OH-terminated amorphous HfO$_{2}$ (6.7 OH nm⁻²), reaction O-H* + Hf(NMe2)4 → O-Hf(NMe2)3* + HNMe2 (Hf(NMe2)4 = tetrakis(dimethylamido)hafnium) at a full inhibitor layer of butyltrihydroxysilane (bound by Si(nBu)(OH)3 + OH* → SiC4H11O3* + H2O; 4.2 per nm²), less one molecule per cell,, surface cell area 1.19 nm² | rev-vdW-DF2//r2SCAN+rVV10 (remark: not checked against measurements; one patch of a glass that a learned potential made; the inhibitors move aside, over an unknown barrier; the reference layer relaxed to a lower form) | transition-state energy (relative to the separated reactants) 2.37 eV | activation barrier (from the adsorbed state) 3.25 eV | shift of the transition-state energy by the inhibitor (inhibited less uninhibited surface, each at its best site) 4.04 eV | reaction energy (from the separated reactants to the adsorbed products) 1.63 eV | reaction energy (from the separated reactants to the separated products) 0.84 eV
clean TiN(100), reaction C6H13S* + H2 → HexSH + H* at a full inhibitor layer of hexanethiol (bound by HexSH → C6H13S* + ½ H2; 5.6 per nm²), surface cell area 1.78 nm² | r2SCAN+rVV10 (remark: this method missed its lab check on layers' densities and losses) | reaction energy (from the separated reactants to the adsorbed products) 1.12 eV | reaction energy (from the separated reactants to the separated products) 2.38 eV | desorption energy of the gaseous product 1.27 eV
hydroxylated m-ZrO$_{2}$($\bar{1}$11), bridging OH coverage 4.5 nm⁻², reaction O-H* + HfCl4 → O-HfCl3* + HCl at a full inhibitor layer of acetic acid (bound by AcOH + OH* → C2H3O2* + H2O; 4.5 per nm²), less one molecule per cell,, surface cell area 1.33 nm² | HSE06-D3(BJ)//r2SCAN+rVV10 (remark: not checked against measurements) | transition-state energy (relative to the separated reactants) -1.73 eV | activation barrier (from the adsorbed state) 0.79 eV | shift of the transition-state energy by the inhibitor (inhibited less uninhibited surface, each at its best site) 1.07 eV | reaction energy (from the separated reactants to the adsorbed products) -1.86 eV | reaction energy (from the separated reactants to the separated products) -1.18 eV
Si(100)-(2×1), with one H on each dimer atom, carrying the product of Si-H* + Ru(cymene)(chd) → Si-Ru(cymene)(chd·H)*, H2 adsorbed, lateral cell area 1.18 nm², under 10 Pa of gas | transition-state theory on rev-vdW-DF2//r2SCAN+rVV10 (remark: not checked against measurements; the precursor's own reaction is doubtful) | log10 of the equilibrium fractional coverage by the intact molecule, ignoring reactions (250 °C) -6.8
clean (110) surface of tungsten, reaction Mo(cht)(CO)3 → C10H7MoO3* + H* (by C-H scission; Mo(cht)(CO)3 = tricarbonyl(cycloheptatriene)molybdenum) at a full inhibitor layer of ethanol (bound by EtOH → C2H5O* + ½ H2; 6.7 per nm²), less one molecule per cell,, surface cell area 1.48 nm² | r2SCAN+rVV10 (remark: not checked against measurements; the inhibitors move aside, over an unknown barrier; the reference layer relaxed to a lower form) | reaction energy (from the separated reactants to the adsorbed products) 0.63 eV
ruthenium (0001) surface with an ordered (2×2) oxygen adlayer in hcp hollows at 1/4 monolayer coverage, MoO2Cl2 adsorbed on a full inhibitor layer of aniline (bound by aniline → C6H6N* + ½ H2; 4.0 per nm²), lateral cell area 1.76 nm², under 10 Pa of gas | transition-state theory on r2SCAN+rVV10 (remark: not checked against measurements; with estimated vibrations) | log10 of the equilibrium fractional coverage by the intact molecule, ignoring reactions (400 °C) -7.9
clean (111) surface of copper, reaction Ru(chd)(CO)3 → Ru(chd)(CO)2* + CO* (Ru(chd)(CO)3 = tricarbonyl(1,3-cyclohexadiene)ruthenium) at a full inhibitor layer of butanethiol (bound by BuSH → C4H9S* + ½ H2; 6.1 per nm²), lateral cell area 1.48 nm², under 10 Pa of gas | transition-state theory on rev-vdW-DF2//r2SCAN+rVV10 (remark: not checked against measurements; a surface atom is drawn up, over an unknown barrier; from a constrained structure, not a true saddle; with estimated vibrations) | log10 of the rate constant of the reaction from the adsorbed state in s⁻¹ (250 °C) -31.4
OH-terminated amorphous SiO$_{2}$ (4.1 OH nm⁻²), reaction [C4H12NSi]* + CoCp(CO)2 → [C4H12NSi]Co(C5H5)(CO)* + CO (CoCp(CO)2 = dicarbonyl(cyclopentadienyl)cobalt) at a full inhibitor layer of bis(dimethylamino)dimethylsilane (bound by SiMe2(NMe2)2 + H* → SiC4H12N* + C2H7N; 2.1 per nm²), lateral cell area 1.45 nm², under 10 Pa of gas | transition-state theory on rev-vdW-DF2//r2SCAN+rVV10 (remark: not checked against measurements; one patch of a glass that a learned potential made; the slab has a lower form; with estimated vibrations) | Arrhenius activation energy of the reaction from the adsorbed state (250 °C) 2.11 eV | log10 of the rate constant of the reaction from the adsorbed state in s⁻¹ (250 °C) -7.5 | log10 of the reverse rate constant in s⁻¹ (250 °C) 11.6 | log10 of the reaction probability per collision (250 °C) -20.0